Simulation summary

Within r2SCAN meta-GGA, the Ne interstitial in Rh$_{7}$B$_{3}$ (P6$_{3}$mc, hexagonal) is found to have an E$_{b}$ of one added Ne atom of -5.76 eV, a volume occupied by a single inserted Ne atom of 15.3 Å³ and a difference in total cell magnetic moment (with minus without one interstitial Ne atom) of 0.00 μ_B.

Within r2SCAN meta-GGA, a neutral missing N atom in ordered Sc$_{0.125}$Ga$_{0.875}$N (Cm, monoclinic) is found to have a change in net magnetic moment per vacancy of 1 μ_B.

A neutral missing Ag atom in Ag$_{2}$BiCuSe$_{4}$ (I$\bar{4}$2m, tetragonal) was studied in r2SCAN+rVV10, where its change in net magnetic moment per vacancy equals 0.00 μ_B.

Ca2CoMoO6 (C2/m) was studied in r2SCAN+U, where its crystal density equals 4.72 g/cm³ and its energy relative to competing phases equals 29 meV atom⁻¹.

Experimentally, BaTiO3 (P4mm) has a density of 6.02 g/cm³ (300 K). BaTiO$_{3}$ (Amm2, orthorhombic) was studied in r2SCAN meta-GGA, where its crystal density equals 5.94 g/cm³, its energy relative to competing phases equals -40 meV atom⁻¹ and its cohesive energy (E$_{coh}$) equals 6.44 eV/atom.

As measured, Ca2Ge7O16 (P-4b2) has an optical gap of 5.5 eV (powder, diffuse reflectance). Ca$_{2}$Ge$_{7}$O$_{16}$ (P$\bar{4}$b2, tetragonal) was studied in evGW0, where its calculated energy band gap equals 6.33 eV.

Within r2SCAN+U, ZnNi$_{7}$Ge$_{12}$O$_{32}$ (Cm, monoclinic) (remark: the magnetic order is undecided) is found to have a net magnetic moment μ of 0.04 μB per atom.

Within HSE06 (on a learned potential's structures, which DFT didn't relax again where its forces were small, with any size correction from that potential's own relaxations, and in HSE06's lattice), Ga$_{4}$Al$_{2}$O$_{9}$ (C2/m, monoclinic) (ion: Cu, by: interstitial, directions: 1) is found to have a HSE06 diffusion barrier for interstitial copper along the most favourable path of 0.281 eV.

Within r2SCAN meta-GGA, Li2TmPd2 (I4/mmm) is found to have a G-modulus of 25 GPa and an elastic modulus (E) of 65 GPa.

Within r2SCAN meta-GGA, the Gd$_{2}$Co$_{7}$B$_{3}$(0001) surface (P6/mmm, hexagonal) is found to have a r²SCAN ΔE$_{ads}$(H) of -0.82 eV, a DFT-r2SCAN CH$_{3}$ adsorption energy of -0.10 eV and an E$_{ads}$(H) − E$_{ads}$(CH$_{3}$) (r²SCAN) of -0.72 eV.

The (10-11) surface of Zr5Ga3C (P63/mcm) was studied in r2SCAN meta-GGA, where its surface energy per unit area equals 1.97 J/m2.

Within r2SCAN meta-GGA, Mg$_{3}$Ta$_{2}$O$_{8}$ (C2/c, monoclinic) is found to have a self-trapping energy of the hole polaron of 0.956 eV and a hole polaron level depth (ε$_{pol}$ − E$_{VBM}$) of 2.51 eV.

Within r2SCAN meta-GGA, RhSn$_{8}$Ge$_{15}$O$_{48}$ (P1, triclinic) (remark: the magnetic order is undecided) is found to have a net magnetic moment μ of 0.01 μB per atom.

Ba$_{3}$Cr$_{4}$Sb(PO$_{4}$)$_{8}$ (P1, triclinic) was studied in r2SCAN+U, where its formation energy equals -2.57 eV/atom.

Within r2SCAN meta-GGA, PrPdIn (P$\bar{6}$2m, hexagonal) (remark: 4f levels left out) is found to have a calculated energy band gap of 0.00 eV.

Cd3In2Te6 (R3) was studied in r2SCAN+rVV10, where its net magnetic moment μ equals 0.00 μB per atom.

Within HSEsol, CuCd$_{8}$In$_{15}$Br$_{32}$ (Cm, monoclinic) is found to have a calculated E$_{g}$^SOC of 2.42 eV, a crystal density of 4.83 g/cm³ and an energy relative to competing phases of 26 meV atom⁻¹.

SrRh$_{4}$As$_{3}$ (Pnma, orthorhombic) was studied in r2SCAN meta-GGA, where its G-modulus equals 51 GPa and its elastic modulus (E) equals 133 GPa.

Within r2SCAN+rVV10, La3MnN5 (I4/mcm) is found to have a net magnetic moment μ of 0.11 μB per atom.

CaAg2Te2 (P-3m1) was studied in HSE06 hybrid DFT, where its formation energy equals -0.85 eV/atom.

Within HSE06 hybrid DFT, 9R-BaMnO3 (R-3m) is found to have a calculated energy band gap of 3.66 eV.

Within HSE06 hybrid DFT, ordered Mg$_{0.5}$Cd$_{0.5}$GeP$_{2}$ (I$\bar{4}$, tetragonal) (carriers: electrons) is found to have a HSE06 minimum same-k energy spacing from the lowest conduction band to the next near the conduction band minimum (up to 5 eV) of 0.04 eV.

Within r2SCAN meta-GGA, the (010) surface of AgCdAlTe3 (Cm) is found to have an ionization potential of 5.42 eV.

Within HSE06 hybrid DFT, Mg2GeSiN4 (Pc) is found to have an electron complexity factor (HSE06) of 1, a HSE06 electron effective mass along the lightest direction of 0.31 m₀, a largest principal electron effective mass (HSE06) of 0.32 m₀, a HSE06 minimum direct CB1–CB2 splitting near the CBM of 1.75 eV, an assured HSE06 conduction-band complexity factor of 1 and an assured electron DOS mass m$_{de}$ calculated with the HSE06 hybrid functional of 0.31 m₀.

Within r2SCAN+U, a neutral missing Mn atom in Mn(BF$_{4}$)F (C2/c, monoclinic) (manganese-rich environment) is found to have a formation energy E$_{f}$ of 6.03 eV.

Sr$_{4}$PI$_{5}$ (C2/m, monoclinic) was studied in DD-RSH-CAM with spin-orbit coupling, where its calculated energy band gap equals 3.73 eV.

Within r2SCANh, Ba$_{8}$Sr$_{7}$CdTi$_{16}$O$_{48}$ (I4mm, tetragonal) is found to have a formation energy of -3.38 eV/atom.

Within HSE06 hybrid DFT, ordered Mg$_{0.5}$Hg$_{0.25}$Cd$_{0.25}$S (Pc, monoclinic) is found to have a calculated energy band gap of 2.82 eV.

Within HSE06 hybrid DFT, SrGa$_{2}$Ge$_{2}$O$_{8}$ (P2$_{1}$/c, monoclinic) is found to have a calculated smallest valence-to-conduction band separation at the same k-point of 5.16 eV, a calculated E$_{g}$^SOC of 5.16 eV, a crystal density of 4.28 g/cm³ and an energy relative to competing phases of -36 meV atom⁻¹.

Within r2SCAN meta-GGA, ZrMoN$_{2}$ (R$\bar{3}$m, rhombohedral) is found to have a net magnetic moment μ of 0.00 μB per atom.

the MnB$_{2}$O$_{4}$(101) surface (Pbcn, orthorhombic) was studied in r2SCAN+U, where its surface energy per unit area equals 0.52 J/m2.

the Sc$_{5}$O$_{7}$(31$\bar{1}$) surface (C2/m, monoclinic) was studied in r2SCAN meta-GGA, where its work function equals 1.36 eV.